crystal  system  method  remark  quadrupole coupling C_Q of ¹⁷O [MHz]  field-gradient asymmetry η
a-InGaZnO4 at a low density of 4.75 g/cm³  O atom (bonded to 1 In and 2 Ga at 1.85 to 2.23 Å), quenched structure 7, no defects  DFT-r2SCAN  such values missed their lab check; a learned potential made the glass  4.97  0.57